{"compound": "gas-phase reaction CoF2 + H2 → CoHF + HF", "method": "r²SCAN-D4//PBE0-D3(BJ)", "remark": "not checked against measurements; the saddle lies below the separated products; the program warned about an electronic state; oxidative addition wasn't searched", "activation enthalpy at 298 K (one step, from separated reactants) [kJ/mol]": 87.3}
{"compound": "gas-phase reaction Hf(NEtMe)4 + H2O → Hf(NEtMe)3(OH) + HNEtMe", "method": "ωB97M-V//PBE0-D3(BJ)", "remark": "not checked against measurements; the reactants first form a complex; the barrier from the reactants' complex may be much higher", "activation enthalpy at 298 K (one step, from separated reactants) [kJ/mol]": -20.2, "Gibbs energy of activation at 298 K and 1 bar (one step, from separated reactants) [kJ/mol]": 29, "Gibbs energy of activation at 500 K and 1 bar (one step, from separated reactants) [kJ/mol]": 62, "Gibbs energy of activation at 700 K and 1 bar (one step, from separated reactants) [kJ/mol]": 94}
{"compound": "gas-phase abstraction Mo(PhEt)2 + H → Mo(cyclo[C(CH2CH2)CHCHCHCHCH])(PhEt) + H2", "system": "PhEt: ethylbenzene", "method": "PBE0-D3(BJ)//ωB97X-D3(BJ)", "remark": "the same calculation in ωB97M-V missed its lab check on activation energies", "activation enthalpy at 298 K (from separated reactants, doublet path) [kJ/mol]": 31.2}
{"compound": "gas-phase reaction BCl2(OiPr) → BHCl2 + Me2CO", "method": "ωB97M-V//PBE0-D3(BJ)", "remark": "not checked against measurements", "activation enthalpy at 298 K (one step) [kJ/mol]": 204.9, "Gibbs energy of activation at 298 K and 1 bar (one step) [kJ/mol]": 204, "Gibbs energy of activation at 500 K and 1 bar (one step) [kJ/mol]": 204, "Gibbs energy of activation at 700 K and 1 bar (one step) [kJ/mol]": 205}
{"compound": "the gas-phase reaction TiCl4 + HF → TiFCl3 + HCl", "method": "ωB97M-V//PBE0-D3(BJ)", "remark": "not checked against measurements; the barrier from the reactants' complex may be much higher", "activation enthalpy at 298 K (one step, from separated reactants) [kJ/mol]": 32.4, "Gibbs energy of activation at 298 K and 1 bar (one step, from separated reactants) [kJ/mol]": 71, "Gibbs energy of activation at 500 K and 1 bar (one step, from separated reactants) [kJ/mol]": 97, "Gibbs energy of activation at 700 K and 1 bar (one step, from separated reactants) [kJ/mol]": 124}
{"compound": "the gas-phase reaction H2O + Si(OCH3)(OSiH3)3 → CH3OH + Si(OH)(OSiH3)3", "system": "second reactant: a molecular model of a methoxy group; surface modeled: silica", "method": "PBE0-D3(BJ)//ωB97X-D3(BJ)", "remark": "not checked against measurements", "activation enthalpy at 298 K (from separated reactants, singlet path) [kJ/mol]": 76.3}
{"compound": "gas-phase reaction Sn(dmamp)2 + H2O → Sn(OH)(dmamp) + Hdmamp", "system": "dmamp: 1-dimethylamino-2-methyl-2-propoxo", "method": "r²SCAN-D4//PBE0-D3(BJ)", "remark": "not checked against measurements; the saddle lies below the separated products; the barrier from the reactants' complex may be much higher", "activation enthalpy at 298 K (one step, from separated reactants) [kJ/mol]": 24.9}
{"compound": "gas-phase reaction SiMe3(OtBu) → SiMe3(OH) + Me2C=CH2", "method": "PBE0-D3(BJ)", "remark": "not checked against measurements", "activation enthalpy at 298 K (one step) [kJ/mol]": 231.3, "activation entropy at 298 K and 1 bar (one step) [J/(mol K)]": 16}
{"compound": "gas-phase reaction TiH(NEt2)3 → Ti(NEt2)2 + HNEt2", "method": "CCSD(T)//PBE0-D3(BJ)", "remark": "not checked against measurements; the saddle lies below the separated products; the products need a change of spin", "activation enthalpy at 298 K (one step) [kJ/mol]": 204.0}
{"compound": "gas-phase reaction SbH2(OSiMe3) → SbH + SiMe3(OH)", "method": "r²SCAN-D4//PBE0-D3(BJ)", "remark": "not checked against measurements; the products need a change of spin", "activation enthalpy at 298 K (one step) [kJ/mol]": 191.9}
{"compound": "the gas-phase reaction SiMe2(OMe)2 + NH3 → SiMe(NH2)(OMe)2 + CH4", "method": "ωB97M(2)//PBE0-D3(BJ)", "remark": "not checked against measurements; the barrier from the reactants' complex may be much higher", "activation enthalpy at 298 K (one step, from separated reactants) [kJ/mol]": 207.3}
{"compound": "gas-phase reaction SiMe3(NEt2) → SiMe3(NHEt) + C2H4", "method": "ωB97M-V//PBE0-D3(BJ)", "remark": "not checked against measurements", "activation enthalpy at 298 K (one step) [kJ/mol]": 276.5, "Gibbs energy of activation at 298 K and 1 bar (one step) [kJ/mol]": 278, "Gibbs energy of activation at 500 K and 1 bar (one step) [kJ/mol]": 278, "Gibbs energy of activation at 700 K and 1 bar (one step) [kJ/mol]": 278}
{"compound": "the gas-phase reaction HfCl4 + Si(OOH)(OSiH3)3 → Hf(OOSi(OSiH3)3)Cl3 + HCl", "system": "second reactant: a molecular model of a hydroperoxide; surface modeled: silica", "method": "PW6B95-D3(BJ)//ωB97X-D3(BJ)", "remark": "not checked against measurements; another of the model's groups binds in the highest saddle, which may lie too low", "activation enthalpy at 298 K (from separated reactants, singlet path) [kJ/mol]": -30.9}
{"compound": "gas-phase reaction Ru(allyl)2(cod) + H2 → Ru(allyl)H(cod) + propene", "system": "cod: 1,5-cyclooctadiene", "method": "CCSD(T)//PBE0-D3(BJ)", "remark": "not checked against measurements; oxidative addition wasn't searched", "activation enthalpy at 298 K (one step, from separated reactants) [kJ/mol]": 118.4}
{"compound": "the gas-phase reaction Hf(NEtMe)4 + HF → HfF(NEtMe)3 + HNEtMe", "method": "PBE0-D3(BJ)", "remark": "not checked against measurements; the reactants first form a complex; a lower saddle may have been missed; the barrier from the reactants' complex may be much higher", "activation enthalpy at 298 K (one step, from separated reactants) [kJ/mol]": -52.0, "activation entropy at 298 K and 1 bar (one step, from separated reactants) [J/(mol K)]": -156}
{"compound": "the gas-phase reaction SeH(SMe) → Se + MeSH", "method": "CCSD(T)//PBE0-D3(BJ)", "remark": "not checked against measurements; the saddle lies below the separated products; the products need a change of spin", "activation enthalpy at 298 K (one step) [kJ/mol]": 141.0}
{"compound": "gas-phase reaction Ru(C2H5)Cp(CO)2 + cyclo[OSiH2OSiH2] → Ru(OSiH2OSiH2CH2CH3)Cp(CO)2", "system": "second reactant: a molecular model of a siloxane ring of two Si; surface modeled: silica", "method": "PW6B95-D3(BJ)//ωB97X-D3(BJ)", "remark": "not checked against measurements; part of the path wasn't followed, so the barrier may be higher", "activation enthalpy at 298 K (from separated reactants, singlet path) [kJ/mol]": 170.6}
{"compound": "the gas-phase reaction GeMe3(OiPr) → GeMe3(OH) + propene", "method": "CCSD(T)//PBE0-D3(BJ)", "remark": "not checked against measurements", "activation enthalpy at 298 K (one step) [kJ/mol]": 262.3}
{"compound": "gas-phase reaction B(OtBu)3 + H2S → B(OtBu)2(SH) + tBuOH", "method": "ωB97M(2)//PBE0-D3(BJ)", "remark": "not checked against measurements; the barrier from the reactants' complex may be much higher", "activation enthalpy at 298 K (one step, from separated reactants) [kJ/mol]": 121.7}
{"compound": "gas-phase reaction Al(C2H5)3 → AlH(C2H5)2 + C2H4", "method": "ωB97M-V//PBE0-D3(BJ)", "remark": "this method missed its lab check on main-group barriers", "activation enthalpy at 298 K (one step) [kJ/mol]": 123.7}
{"compound": "the gas-phase oxidative addition PtCl2(CO) + Si2H6 → Pt(SiH3)2Cl2(CO)", "method": "PW6B95-D3(BJ)//ωB97X-D3(BJ)", "remark": "the same calculation in ωB97M-V missed its lab check on activation energies", "activation enthalpy at 298 K (from separated reactants, singlet path) [kJ/mol]": -78.4}
{"compound": "reaction of CuCl with SiH4 to form Cu(SiH3) and HCl in the gas phase", "method": "PW6B95-D3(BJ)//ωB97X-D3(BJ)", "remark": "not checked against measurements", "activation enthalpy at 298 K (from separated reactants, singlet path) [kJ/mol]": 80.5}
{"compound": "gas-phase reaction MgMe2 + H2O → MgMe(OH) + CH4", "method": "ωB97M-V//PBE0-D3(BJ)", "remark": "not checked against measurements; the reactants first form a complex; the barrier from the reactants' complex may be much higher", "activation enthalpy at 298 K (one step, from separated reactants) [kJ/mol]": -31.1, "Gibbs energy of activation at 298 K and 1 bar (one step, from separated reactants) [kJ/mol]": 6, "Gibbs energy of activation at 500 K and 1 bar (one step, from separated reactants) [kJ/mol]": 31, "Gibbs energy of activation at 700 K and 1 bar (one step, from separated reactants) [kJ/mol]": 56}
{"compound": "the gas-phase reaction Al(CH3)3 + cyclo[NHSiH2NHSiH2] → Al(cyclo[NSiH2NHSiH2])(CH3)2 + CH4", "system": "second reactant: a molecular model of a silazane ring of two Si; surface modeled: silicon nitride", "method": "PW6B95-D3(BJ)//ωB97X-D3(BJ)", "remark": "not checked against measurements; a structure keeps a stray imaginary mode", "activation enthalpy at 298 K (from separated reactants, singlet path) [kJ/mol]": 3.8}